1. ordered Sn0.375Ge0.625 [No. 215]: GGA-PBEsol electronic density of states near the Fermi level (within about 0.2 eV) 0.055 states/eV per atom
2. GaInSe3 [No. 155]: GGA-PBE (remark: doubtful) electronic density of states near the Fermi level (within about 0.2 eV) 0.035 states/eV per atom
3. SmSr [No. 166], constrained to the CaSm lattice: GGA-PBEsol electronic density of states near the Fermi level (within about 0.2 eV) 5.177 states/eV per atom, mean magnitude of the group velocity on the Fermi surface 0.838 10⁵ m/s, electron spin polarization in an energy window around EF 81.59 %, maximum spin magnetic moment on a single atom 5.887 μB
4. rock salt InAs [No. 225], uniaxial strain ε = +1.6% along [110]: GGA-PBEsol electronic density of states near the Fermi level (within about 0.2 eV) 0.563 states/eV per atom, mean magnitude of the group velocity on the Fermi surface 8.409 10⁵ m/s, strain energy 1.241 meV/atom, longitudinal stress in uniaxial tension (+) or compression (−) 1.014 GPa
5. Al2Li3 [No. 166], biaxially strained by +3% in the (0001) plane: RPBE electronic density of states near the Fermi level (within about 0.2 eV) 0.212 states/eV per atom, strain energy 10.09 meV/atom, avg. in-plane stress (+ = tension) 3.184 GPa
6. HfZrCN [R3m], -2.4% biaxial strain in the (0001) plane: GGA-PBEsol electronic density of states near the Fermi level (within about 0.2 eV) 0.244 states/eV per atom, mean magnitude of the group velocity on the Fermi surface 8.487 10⁵ m/s, strain energy 24.79 meV/atom, avg. in-plane stress (+ = tension) -14.04 GPa
7. WFeS3Se [No. 156], under 0.5 GPa pressure: DFT-LDA electronic density of states near the Fermi level (within about 0.2 eV) 0.529 states/eV per atom, electron spin polarization in an energy window around EF -40.37 %, maximum spin magnetic moment on a single atom 1.443 μB
8. SnGe7 [R3m], +1.5% biaxial strain in the (0001) plane: GGA-PBEsol electronic density of states near the Fermi level (within about 0.2 eV) 0.056 states/eV per atom, strain energy 4.375 meV/atom, avg. in-plane stress (+ = tension) 2.015 GPa
9. TaTi2VSi4 [Pmmm], -3.6% biaxial strain in the (001) plane: WC electronic density of states near the Fermi level (within about 0.2 eV) 0.567 states/eV per atom
10. Ta3ZrSi4 [No. 25], under 6 GPa pressure: RPBE electronic density of states near the Fermi level (within about 0.2 eV) 0.402 states/eV per atom
11. double hexagonal close-packed Mg: revTPSS electronic density of states near the Fermi level (within about 0.2 eV) 0.431 states/eV per atom
12. NiPtGe2 [No. 31]: PBE+rVV10L electronic density of states near the Fermi level (within about 0.2 eV) 0.314 states/eV per atom
13. Co5Pd [No. 187], +2.4% (11-20) biaxial strain, out-of-plane dimension fixed: GGA-PBE electronic density of states near the Fermi level (within about 0.2 eV) 1.015 states/eV per atom, electron spin polarization in an energy window around EF -67.32 %, maximum spin magnetic moment on a single atom 1.807 μB, avg. in-plane stress (+ = tension) 9.617 GPa
14. Nb2CN [No. 25], biaxially strained by +1% in the (100) plane: r²SCAN electronic density of states near the Fermi level (within about 0.2 eV) 0.542 states/eV per atom, mean magnitude of the group velocity on the Fermi surface 3.699 10⁵ m/s, strain energy 4.815 meV/atom, avg. in-plane stress (+ = tension) 6.691 GPa
15. TiCrCN [No. 160]: r²SCAN electronic density of states near the Fermi level (within about 0.2 eV) 0.397 states/eV per atom, mean magnitude of the group velocity on the Fermi surface 3.811 10⁵ m/s, electron spin polarization in an energy window around EF 46.88 %, maximum spin magnetic moment on a single atom 2.444 μB
16. Ge3C [P3m1], +1.2% biaxial strain in the (10-10) plane: GGA-PBEsol electronic density of states near the Fermi level (within about 0.2 eV) 0.159 states/eV per atom, strain energy 3.029 meV/atom, avg. in-plane stress (+ = tension) 2.401 GPa
17. shandite-type Pb2Rh3Se2: GGA-PBE electronic density of states near the Fermi level (within about 0.2 eV) 0.483 states/eV per atom
18. Al [Fm-3m]: r²SCAN electronic density of states near the Fermi level (within about 0.2 eV) 0.366 states/eV per atom, mean magnitude of the group velocity on the Fermi surface 14.91 10⁵ m/s, Hill shear modulus 40.92 GPa, modulus of elasticity (Hill average) 107.1 GPa, C11 140.9 GPa, C12 69.41 GPa; vs experimental value: shear modulus = 25 GPa (approximate), Young's modulus = 69 GPa (293 K), C11 = 107.3 GPa (fcc, single crystal), C12 = 60.41 GPa (single crystal, 298 K)
19. ordered Sn0.1Si0.4Ge0.5 [No. 160], biaxially strained by -1% in the (0001) plane: GFN1-xTB (tight binding) electronic density of states near the Fermi level (within about 0.2 eV) 0.068 states/eV per atom, strain energy 2.213 meV/atom, avg. in-plane stress (+ = tension) -1.434 GPa
20. Bi2RuScO6 [P4/mmm]: GGA-PBE electronic density of states near the Fermi level (within about 0.2 eV) 0.342 states/eV per atom, electron spin polarization in an energy window around EF -36.96 %, maximum spin magnetic moment on a single atom 0.668 μB
21. InAl3Sb4 [Pmm2]: DFT-LDA electronic density of states near the Fermi level (within about 0.2 eV) 0.609 states/eV per atom
22. RuPbO3Te [No. 38]: GGA-PBE electronic density of states near the Fermi level (within about 0.2 eV) 0.481 states/eV per atom, electron spin polarization in an energy window around EF 5.09 %, maximum spin magnetic moment on a single atom 0.663 μB
23. Hf2ZrTi2N5 [I4/mmm]: GGA-PBE electronic density of states near the Fermi level (within about 0.2 eV) 0.382 states/eV per atom
24. Bi2Cd2AuAg [No. 160]: WC electronic density of states near the Fermi level (within about 0.2 eV) 0.360 states/eV per atom